According to r2SCAN meta-GGA, SrPa(BO3)2 (R-3) has an atomic volume of 13.6 Å^3/atom.

According to r2SCAN meta-GGA, TiTaAlC (titanium tantalum aluminum carbide) (P6₃mc) has an atomic volume of 14.0 Å^3/atom.

According to r2SCAN+rVV10, KCeCdSe₃ (potassium cerium cadmium selenide) (Cmcm) has an atomic volume of 29.9 Å^3/atom.

At the r2SCAN meta-GGA level, Co₅Ni intermetallic (C2/m) shows an atomic volume of 10.8 Å^3/atom.

At the r2SCAN meta-GGA level, Pd2Au5Zn5 (C2/m) shows an atomic volume of 16.0 Å^3/atom.

According to r2SCAN+U, AgVO(AsO4) (P21/c) has an atomic volume of 12.2 Å^3/atom.

According to r2SCAN meta-GGA, Mg₄Rh₅Sn intermetallic (P4/mmm) has an atomic volume of 15.2 Å^3/atom.

According to r2SCAN meta-GGA, Rb₂NpF₆ (rubidium neptunium fluoride) (P3̄1m) has an atomic volume of 21.9 Å^3/atom.

At the r2SCAN meta-GGA level, Ti7Bi4 (C2/m) shows an atomic volume of 21.4 Å^3/atom.

At the r2SCAN meta-GGA level, YFe₂SiC (Cmcm) shows an atomic volume of 13.6 Å^3/atom.

According to r2SCAN meta-GGA, Pd₂GeSi (Pmc2₁) has an atomic volume of 15.5 Å^3/atom.

At the r2SCAN meta-GGA level, Pt₃B (platinum boride) (Imm2) shows an atomic volume of 13.5 Å^3/atom.

At the r2SCAN meta-GGA level, TaMn₄Rh intermetallic (F4̄3m) shows an atomic volume of 13.8 Å^3/atom.

According to r2SCAN meta-GGA, Ba₃SrYb₂Re₂O₁₂ (Cm) has an atomic volume of 14.3 Å^3/atom.

At the r2SCAN meta-GGA level, CaNi2Ge2 (I4/mmm) shows an atomic volume of 16.4 Å^3/atom.

According to r2SCAN+rVV10, C26H36N2O2 (P-1) has an atomic volume of 7.8 Å^3/atom.